First-principles data

At the revPBE+D3(BJ) level, orthorhombic ZnSiN2 in Pna21, No. 33 shows a formation enthalpy of -1.0 eV/atom. According to DFT (r2SCAN), Heusler FeCo2In (external pressure of 6 GPa) has a net magnetic moment μ of 1.3 μB/atom. According to DFT (PBEsol), GaAlPSb in R3m, No. 160 (remark: doubtful: the gap is so narrow that the bands may be inverted) has an electron effective mass m* of 0.13 m₀. At the DFT-LDA level, Sr2MnO4 in I4/mmm shows a net magnetic moment μ of 0.0 μB/atom. At the DFT (PBE) level, the gallium aluminum phosphide GaAlP2 in R3m, No. 160 (-1.5% (0001) biaxial strain) (remark: doubtful) shows an ε_s of 13. At the DFT (PBEsol) level, Ge3Si7 in Imm2, No. 44 shows a lattice constant a of 3.898 Å, a b of 19.47 Å, a lattice parameter c of 5.505 Å, a ρ_calc of 3.294 g/cm³ and a mean distance to the closest neighbouring atom of 2.370 Å. According to rVV10, TaVCN in R3m, No. 160 (with the lattice vectors of TaNbCN) has a density of electronic states g(E) within roughly 0.2 eV on either side of the Fermi level of 0.508 states/eV per atom and a mean magnitude of the group velocity on the Fermi surface of 3.994 10⁵ m/s. At the rev-vdW-DF2 level, Pb4SSe3 in Pmm2, No. 25 (remark: doubtful) shows an electron effective mass m* of 0.14 m₀.